Within r²SCAN+rVV10, a sheet of SbVS4 (C2/m) (2 layers) is found to have a net magnetic moment μ of 0.30 μB/atom.
Within GGA-PBEsol, a neutral Si-site vacancy (site 2 of 2) in V12NiSi3 (Pmmm) (periodic cell with 32 atoms) is found to have a density of states within about 0.4 eV of the Fermi energy of 1.201 states/eV per atom.
Au4GaSnSb2 (I4/mmm) was studied in GGA-PBEsol, where its E_f equals -0.08 eV/atom.
a Heusler NbCo2Al(1 1 0) slab (thickness t = 4.2 Å) was studied in GGA-PBEsol, where its surface energy γ equals 2.30 J/m².
a MgLu2Ge2(1 0 0) slab (P4/mbm) (thickness t = 14.1 Å) was studied in BEEF-vdW, where its workfunction equals 3.42 eV.
Within HSE06, P substituting for Ge (site 4 of 12) in SnGe3 (Cm) (site fraction 1/36) (remark: doubtful: it includes the strain energy of another functional's geometry) is found to have a substitution energy E_sub of 0.72 eV.
Within r²SCAN+rVV10, a Co2Pt6Ni(0 1 0) slab (Fmmm) (thickness t = 22.5 Å) is found to have a net magnetic moment μ of 0.81 μB/atom.
A neutral Ca-on-Th antisite defect in CaThI6 (R-3) (periodic cell with 32 atoms) was studied in LDA (remark: doubtful: the moment doesn't fit the electron count, so bands are partly filled on this k-mesh), where its M_tot per cell equals 1.76 Bohr magnetons and its largest on-site spin moment equals 0.125 Bohr magnetons.